First-principles data

Within DFT-r2SCAN, the Co_Ni substitution at the CSL Σ9 (221)[1$\bar{1}$0] symmetric tilt boundary in NiAl (CsCl structure) (Ni-site substitution at the loosest site, GB area per solute 0.74 nm²) (remark: not checked against measurements) is found to have a ΔE$_{seg}$ from a substitutional site in bulk NiAl (negative = attractive) of 0.26 eV. substitutional Mg on Ni sites at the NiAl(110)/O-terminated α-quartz SiO$_2$(0001) coincidence interface (substituting for Ni 0.8 Å from the interface plane, one solute atom per 1.74 nm², matched at 15:8 surface cells, rotated by 30°, SiO$_2$ strained by 2.9% and 0.8%) was studied in DFT-r2SCAN (remark: not checked against measurements; an idealized interface, with no sites tried inside the SiO2; the partner has distorted), where its ΔE$_{seg}$ from a substitutional site in bulk NiAl (negative = attractive) equals -2.52 eV. Within DFT-r2SCAN, Ru substituting for Ni at the coincidence interface of NiAl(110) with Ru(0001) (A = 0.93 nm² per solute, coincidence lattice of 8:15 surface meshes, azimuthal rotation 30°, Ru strained by -0.2% and -2.2%) (remark: not checked against measurements; an idealized interface, with no sites tried inside the Ru) is found to have an energy change on moving the solute from a substitutional site in bulk NiAl to the most stable segregation site of -0.12 eV. phosphorus substituting for aluminum at the coincidence interface of NiAl(110) with two graphene layers (most open Al lattice site, one substitutional solute per 1.04 nm² of interface, 9:20 surface-cell coincidence, 30° rotation between lattices, graphene strain 0.8% / -1.2%) was studied in r²SCAN+rVV10 (remark: not checked against measurements; an idealized interface, with no sites tried inside the graphene), where its ΔE$_{seg}$ from a substitutional site in bulk NiAl (negative = attractive) equals -1.13 eV. P on Ni sites at the coincidence-matched interface of N-terminated wurtzite AlN(000$\bar{1}$) with NiAl(110) (Γ = 1/0.93 atoms/nm², 8:11 interface supercell, twisted by 12.4°, AlN lattice strained 3.7% and -2.7%) was studied in DFT-PBEsol (remark: not checked against measurements; an idealized interface, with no sites tried inside the AlN; the solute relaxes over 1 Å off that site), where its energy change on moving the solute from a substitutional site in bulk NiAl to the most stable segregation site equals -2.04 eV.